HSE06+D3(BJ) gives Eu4PdCuZn2 [P-6m2] a spin polarization around the Fermi energy of 30.69 % and a highest spin moment of any atom of 7.058 μB.

LDA predicts that CoPt7 [Fm-3m] (+2% (001) biaxial strain) has a spin polarization around the Fermi energy of -31.97 %, a highest spin moment of any atom of 2.056 μB, a magnetocrystalline anisotropy K per atom (K > 0 for an easy axis) of -0.033 meV atom⁻¹, a K_MCA (> 0 for an easy axis) of -0.362 MJ/m³, an orbital part of the moment on the most strongly magnetic element of 0.018 μB and a strain energy per atom of 11.18 meV atom⁻¹.

GGA-PBEsol predicts that Co2Sn3 [P-4c2] (-1% (001) biaxial strain) (remark: doubtful) has a spin polarization around the Fermi energy of -8.75 %, a highest spin moment of any atom of 0.455 μB and a strain energy per atom of 2.557 meV atom⁻¹.

TASK predicts that Rh4Fe [R-3m] (remark: doubtful: the run may have ended in a false, metastable or unconverged electronic or spin state) has a spin polarization around the Fermi energy of -13.38 % and a highest spin moment of any atom of 3.236 μB.

SOGGA11 gives Cs2NaTiCl6 [Fm-3m] (at 3 GPa) a spin polarization around the Fermi energy of 100 % and a highest spin moment of any atom of 0.880 μB.

r²SCAN gives MnFeCoNi5 [Amm2] (remark: doubtful: two programs disagree under PBEsol) a spin polarization around the Fermi energy of -47.20 %.

LDA gives Ni2Cu4Al [R3m] (-2.4% (0001) biaxial strain) (remark: doubtful) a spin polarization around the Fermi energy of -10.93 %.

r²SCAN gives NaAu3MnTe4 [P-43m] a spin polarization around the Fermi energy of 15.24 % and a highest spin moment of any atom of 4.019 μB.

HSE gives CaMn2As2 [P4/nmm] (remark: not the ground state) a spin polarization around the Fermi energy of -35.23 % and a highest spin moment of any atom of 4.323 μB.

LDA predicts that Y2Mn3NiSi4 [P-4m2] (remark: doubtful) has a spin polarization around the Fermi energy of -10.88 %.

rev-vdW-DF2 gives MoSn2S2Se4 [C2/m] (remark: doubtful) a spin polarization around the Fermi energy of 18.76 %.

GGA-PBEsol predicts that Fe3Sn2Ge [P6/mmm] (spin-parallel state) (remark: doubtful) has a spin polarization around the Fermi energy of -37.11 %.

MS1 predicts that MgTi4Co5 [P4/mmm] has a spin polarization around the Fermi energy of 43.39 %.

r2SCAN+rVV10 predicts that Mn2CoS2O4 [Cm] (+0.8% axial strain in the [010] direction) (remark: doubtful) has a spin polarization around the Fermi energy of -35.16 %.

HSE predicts that Gd2Cu2In [P4/mbm] (remark: doubtful) has a spin polarization around the Fermi energy of 7.00 %.

GGA-PBEsol gives Ru3CoAgAl4 [Fmm2] ((001) in-plane biaxial strain of +3.6%, no out-of-plane cell relaxation) a spin polarization around the Fermi energy of -41.71 %, a highest spin moment of any atom of 1.788 μB, a strain energy per atom of 39.29 meV atom⁻¹ and a mean biaxial stress (tension positive) of 11.82 GPa.